First-principles data

Q: What does LAK on r2SCAN geometries give for an O atom (bonded to 2 Ga and 1 Zn at 1.83 to 1.88 Å) in melt-quenched amorphous InGaZnO₄ (quench rate 3 K/ps) (sample 8, generated by quenching, no defect introduced) (remark: such values missed their lab check; a learned potential made the glass)?
A: The quadrupole coupling C_Q of ¹⁷O is 5.30 MHz.